DFT results

[MGGAC] tetragonal Hf2Ti2O (space group P4/mmm), -1% [110] uniaxial strain: density of states within about 0.2 eV of the Fermi energy = 0.658 states/eV per atom
[mBEEF] tetragonal Ti2Rh (space group I4/mmm), -1% [001] uniaxial strain: density of states within about 0.2 eV of the Fermi energy = 0.428 states/eV per atom, ⟨v_F⟩ = 4.247 10⁵ m/s, elastic strain energy = 1.324 meV per atom, tension-positive uniaxial stress = -2.174 GPa
[DFT-HSE06] orthorhombic ZrTiHfN3 (space group Imm2): density of states within about 0.2 eV of the Fermi energy = 0.313 states/eV per atom
[DFT-r2SCAN] trigonal HfNb2Si2C5 (space group P3m1): density of states within about 0.2 eV of the Fermi energy = 0.331 states/eV per atom